- monoclinic HfO<sub>2</sub>, Co interstitial defect (Co<sub>i</sub>), overall spin moment 2 μB when the defect charge is +3, 1 μB when it is +2: HISS (remark: such values missed their lab check) relaxation energy (charge +3, from the geometry of charge +2) 0.94 eV, Huang Rhys factor (charge +3, from the geometry of charge +2) 20, effective phonon energy (charge +3, along the +3/+2 configuration coordinate) 40 meV, relaxation energy (charge +2, from the geometry of charge +3) 0.96 eV, Huang Rhys factor (charge +2, from the geometry of charge +3) 20, effective phonon energy (charge +2, along the +3/+2 configuration coordinate) 40 meV